Within DFT (r2SCAN), As on Al's site at the Al core of the 90° Shockley partial in AlAs (F-43m) (Burgers vector 1/6⟨112⟩, line along ⟨110⟩, glide plane (111), core structure: glide set, with the double-period reconstruction, one defect per 16.1 Å of line) is found to have a distance from As to its nearest atom (in the bulk, charge +1) of 2.55 Å, a Löwdin charge of As (in the bulk, charge +1) of 0.25 e and a Hirshfeld moment of As (in the bulk, charge +1) of 0.07 μB. As substituting for Si at the 90° Si-core basal Shockley partial in SiC (P6$_{3}$mc, No. 186) (4H polytype, Burgers vector 1/3⟨1-100⟩, line along ⟨11-20⟩, glide plane (0001), core structure: glide set, with the double-period reconstruction, one defect per 12.3 Å of line) was studied in DFT (r2SCAN), where its distance from As to its nearest atom (in the bulk, charge +1) equals 1.92 Å and its Löwdin charge of As (in the bulk, charge +1) equals 1.20 e.